Calculated properties

[PBEsol] CoZnO2 in Cm, -2.25% biaxial strain parallel to (001): lattice parameter a = 5.346 Å, lattice parameter b = 3.111 Å, cell length c = 5.647 Å, mass per unit volume = 5.818 g/cm³, mean nearest-neighbor separation = 1.914 Å, shortest O–neighbor distance in the first coordination shell = 1.890 Å
[PBE] ordered Ba0.5Sr0.5TiO3 in Cm, +1.5% biaxial strain parallel to (001): lattice parameter a = 5.765 Å, lattice parameter b = 5.744 Å, cell length c = 7.876 Å, mass per unit volume = 5.306 g/cm³, mean nearest-neighbor separation = 2.054 Å, shortest Sr–neighbor distance in the first coordination shell = 2.647 Å
[PBE] ordered Mg0.5Hg0.5F2 in Cmmm, -1.6% biaxial strain parallel to (100): lattice parameter a = 7.262 Å, lattice parameter b = 7.155 Å, cell length c = 3.247 Å, mass per unit volume = 5.922 g/cm³, mean nearest-neighbor separation = 2.048 Å, shortest Mg–neighbor distance in the first coordination shell = 1.957 Å
[PBE] BiSbSeTe2 in Imm2: lattice parameter a = 4.444 Å, lattice parameter b = 6.288 Å, cell length c = 22.48 Å, mass per unit volume = 7.031 g/cm³, mean nearest-neighbor separation = 3.067 Å, shortest Sb–neighbor distance in the first coordination shell = 2.930 Å
[PBE] Ga3AlP3As in Amm2: lattice parameter a = 3.935 Å, lattice parameter b = 7.870 Å, cell length c = 11.12 Å, mass per unit volume = 3.895 g/cm³, mean nearest-neighbor separation = 2.393 Å, shortest P–neighbor distance in the first coordination shell = 2.374 Å
[PBE] AgCoO2 in P4/mmm (remark: not the ground state): lattice parameter a = 3.073 Å, cell length c = 4.875 Å, mass per unit volume = 7.173 g/cm³, mean nearest-neighbor separation = 2.173 Å, shortest Ag–neighbor distance in the first coordination shell = 2.173 Å, longest Ag–neighbour distance in the first coordination sphere = 2.438 Å
[PBE+D3(BJ)] ordered In0.75Ga0.25Se0.75S0.25 in P3m1, +1.6% strain applied along the [11-20] axis: lattice parameter a = 3.928 Å, cell length c = 16.27 Å, mass per unit volume = 5.166 g/cm³, mean nearest-neighbor separation = 2.584 Å, shortest Ga–neighbor distance in the first coordination shell = 2.521 Å, longest Ga–neighbour distance in the first coordination sphere = 2.625 Å
[PBEsol] CoPd in R-3m, at 6 gigapascals: lattice parameter a = 2.615 Å, cell length c = 12.57 Å, mass per unit volume = 11.07 g/cm³, mean nearest-neighbor separation = 2.582 Å, shortest Pd–neighbor distance in the first coordination shell = 2.582 Å, longest Pd–neighbour distance in the first coordination sphere = 2.615 Å
[r2SCAN] VIrSi2 in Pmc2_1, -2% biaxial strain parallel to (001): lattice parameter a = 3.808 Å, lattice parameter b = 4.449 Å, cell length c = 6.236 Å, mass per unit volume = 9.409 g/cm³, mean nearest-neighbor separation = 2.316 Å, shortest Si–neighbor distance in the first coordination shell = 2.309 Å
[PBE] AuCu3Sn4 in P-3m1: lattice parameter a = 4.245 Å, cell length c = 10.44 Å, mass per unit volume = 8.788 g/cm³, mean nearest-neighbor separation = 2.654 Å, shortest Au–neighbor distance in the first coordination shell = 2.708 Å, longest Au–neighbour distance in the first coordination sphere = 2.864 Å
[PBE] Mg3V5Fe in C2: lattice parameter a = 13.94 Å, lattice parameter b = 7.960 Å, cell length c = 5.161 Å, conventional unit cell angle β = 90.00 deg
[LDA] magnesium sulfide in P6_3mc, -1.2% biaxial strain parallel to (0001): lattice parameter a = 3.925 Å, cell length c = 12.99 Å, mass per unit volume = 2.160 g/cm³, mean nearest-neighbor separation = 2.412 Å, shortest Mg–neighbor distance in the first coordination shell = 2.410 Å, longest Mg–neighbour distance in the first coordination sphere = 2.426 Å; vs experiment: unstrained MgS (Fm-3m): density = 2.7 g/cm³
[PBE] Fe21Pt2C6 in Fm-3m: lattice parameter a = 10.55 Å
[PBE] RhAuPb4 in I422, -1% biaxial strain parallel to (001): lattice parameter a = 7.043 Å, cell length c = 5.916 Å, mass per unit volume = 12.78 g/cm³, mean nearest-neighbor separation = 3.005 Å, shortest Pb–neighbor distance in the first coordination shell = 3.029 Å, longest Pb–neighbour distance in the first coordination sphere = 3.738 Å
[PBEsol] Hf2Ta3Nb2C7 in I4mm, +2% biaxial strain parallel to (001): lattice parameter a = 3.236 Å, cell length c = 31.20 Å, mass per unit volume = 11.89 g/cm³, mean nearest-neighbor separation = 2.210 Å, shortest Hf–neighbor distance in the first coordination shell = 2.248 Å, longest Hf–neighbour distance in the first coordination sphere = 2.288 Å
[PBE] CoNi4Si10 in R-3m, -1.5% uniaxial strain along [0001]: lattice parameter a = 3.847 Å, cell length c = 46.20 Å, mass per unit volume = 4.833 g/cm³, mean nearest-neighbor separation = 2.316 Å, shortest Ni–neighbor distance in the first coordination shell = 2.315 Å, longest Ni–neighbour distance in the first coordination sphere = 2.371 Å